[PBEsol on HSE06 geometries] α-GaN, Ga_N, charge +3, spin 1/2, about Cs symmetry, nucleus: Ga with 3 N at 1.85 to 1.99 Å and 1 Ga at 2.39 Å, 2.39 Å from the atom with the most spin, mean of 2 alike (remark: this charge is never the stable one): ⁶⁹Ga quadrupole coupling constant = 70.6 MHz, Voronoi spin population of the atom = 0.058 electrons